Calculated properties

Within r²SCAN, Tm3Ir4Ge13 (Pm-3n, #223) is found to have a mass per unit volume of 10.3 g/cm³. Within r2SCAN+rVV10, Rb3Ca2NpSe6 (C2/m, #12) is found to have a mass per unit volume of 4.72 g/cm³. Ba3FeGe5O14 (C2, #5) was studied in r2SCAN+U, where its mass per unit volume equals 5.21 g/cm³. Within r2SCAN+rVV10, PbBiO2(NO3) (Cm) is found to have a mass per unit volume of 7.41 g/cm³. Within r²SCAN, Ag3SiF8 (C222, #21) (remark: elastically unstable) is found to have a mass per unit volume of 4.27 g/cm³. Within r2SCAN+U, Ba2CrF6 (Cmce, #64) is found to have a mass per unit volume of 5.17 g/cm³. Within r²SCAN, MgTaF6 (C2/m, #12) is found to have a mass per unit volume of 4.57 g/cm³. BaNiPdSn2 (I-4m2, #119) was studied in r²SCAN, where its mass per unit volume equals 7.33 g/cm³.